| formula | symmetry | case | theory | remark | Fermi-contact hyperfine coupling a for silicon-29 [MHz] | A<sub>dip</sub>(²⁹Si) (A∥ = A<sub>iso</sub> + 2A_dip) [MHz] |
|---|---|---|---|---|---|---|
| 4H-SiC | - | chlorine–gallium complex (Cl<sub>C</sub>–Ga<sub>Si</sub>), 4H polytype, charge +1, spin 1/2, on the hexagonal site of C and the hexagonal site of Si, about Cs symmetry, nucleus: Si with 4 C at 1.87 to 1.90 Å, 3.15 Å from the atom with the most spin, mean of 2 alike | DD-PBE0 on HSE06 geometries | the isotropic part lacks core polarization | -23.9 | -1.45 |
| diamond cubic Si | Fd-3m, #227 | carbon–tellurium complex (C<sub>Si</sub>–Te<sub>Si</sub>), charge +1, spin 1/2, about C3v symmetry, nucleus: Si with 4 Si at 2.34 to 2.41 Å, 3.76 Å from the atom with the most spin, mean of 6 alike | PBEsol on HSE06 geometries | sensitive to the k-mesh; the isotropic part lacks core polarization | -5.67 | -1.01 |